| Crystal | Space group | measured | Functional | Formation energy [eV per atom] |
|---|---|---|---|---|
| LaMgCoIn4 | P4/mmm | - | DFT (r2SCAN) | -0.3 |
| ScMn6Ga2Ge4 | P6/mmm, #191 | - | DFT-PBE | -0.3 |
| RbMo2F6 | I-4m2, #119 | - | r²SCAN+U | -2.6 |
| HfCoH6 | C2/c | - | DFT (r2SCAN) | -0.1 |
| SrPd2Zn2 | I4/mmm, #139 | - | r²SCAN+rVV10 | -0.6 |
| KMn(SeO4)2 | P-1, #2 | - | DFT (r2SCAN) | -1.2 |
| MgTeO3 | P63mc, #186 | - | r²SCAN+rVV10 | -1.9 |
| Ca3GeO | Pnma | - | DFT (r2SCAN) | -1.7 |
| Cs2CdGe | P-6m2, #187 | - | DFT (r2SCAN) | 0.0 |
| KMgAs | P4/nmm, #129 | - | hybrid DFT (HSE06) | -0.8 |
| K3Ag3P2 | R-3m, #166 | - | HSEsol | -0.4 |
| BiAsO4 | P3121, #152 | BiAsO4 (phase not stated): formation enthalpy = -795.21 kJ/mol, or -1.3736 eV/atom (298.15 K) | DFT-PBE | -1.3 |